Calculated properties

Sc$_{2}$GaAlS$_{6}$ (Cm) / GGA-PBEsol / hole eff. mass (directional harmonic avg.) 1.323 m_0
Ga$_{3}$AlO$_{6}$ (Cm), +1% isotropic strain within the (100) plane / GLLB-SC (remark: doubtful) / hole eff. mass (directional harmonic avg.) 4.091 m_0
Al$_{2}$PSb (R3m), at 2 gigapascals / GGA-PBEsol / hole eff. mass (directional harmonic avg.) 0.231 m_0
TiGe$_{3}$O$_{8}$ (C2/m), +2% isotropic strain within the (010) plane / GGA-PBE / hole eff. mass (directional harmonic avg.) 1.554 m_0
Mg$_{2}$AlTaO$_{6}$ (Fm-3m) / r2SCAN+rVV10 (remark: doubtful) / hole eff. mass (directional harmonic avg.) 1.370 m_0
AuInO$_{3}$ (C2/c) / GGA-PBE (remark: doubtful) / hole eff. mass (directional harmonic avg.) 1.841 m_0
MgSiO$_{3}$ (magnesium metasilicate) (Pbcn), -1.5% isotropic strain within the (010) plane / DFT-LDA / hole eff. mass (directional harmonic avg.) 2.422 m_0 / strain energy 3.674 meV/atom / average in-plane stress (σ$_{xx}$ + σ$_{yy}$)/2 (tensile > 0) -3.554 GPa
Ba2BiNbO6 (Fm-3m) / DFT-LDA / hole eff. mass (directional harmonic avg.) 0.343 m_0